- ScAl3N4 (P-43m), on the lattice of GaAl3N4: WC mean electron effective mass 0.67 m_e
- Sn5Si7 (P3m1), under biaxial strain of +1.6% in the (10-10) plane, other dimensions fixed: DFT-PBE mean distance to the nearest neighbour 2.528 Å, shortest distance from Sn to its first shell of neighbours 2.610 Å, longest distance from Sn to its first shell of neighbours 2.915 Å